Q: What does SevenNet-0 (machine-learned potential) give for NiBaTe2O8 in R-3, #148?
A: The C44 is 15.68 GPa, the Poisson's ratio (Hill) is 0.336, the longitudinal sound velocity vl (polycrystalline) is 3.375 km s⁻¹, the polycrystalline shear wave velocity is 1.678 km s⁻¹ and the Debye temperature from elastic wave velocities is 225.9 K.

Task: estimate the DFT-PBEsol result for FeBaSeO6 in P312, #149.
Answer: C44 38.56 GPa, max. atomic spin moment ms 1.669 Bohr magnetons, Poisson's ratio (Hill) 0.310, longitudinal sound velocity vl (polycrystalline) 5.851 km s⁻¹, polycrystalline shear wave velocity 3.069 km s⁻¹ and Debye temperature from elastic wave velocities 430.6 K

Task: estimate the SevenNet-l3i5 (machine-learned potential) result for NiFe3Co4 in P-4m2, #115.
Answer: C44 130.6 GPa and Poisson's ratio (Hill) 0.337

Q: What does PET-OMat-S (machine-learned potential) give for MgCoNi2B in P4/mmm?
A: The C44 is 68.99 GPa, the Poisson's ratio (Hill) is 0.281, the longitudinal sound velocity vl (polycrystalline) is 6.626 km s⁻¹, the polycrystalline shear wave velocity is 3.658 km s⁻¹ and the Debye temperature from elastic wave velocities is 540.6 K.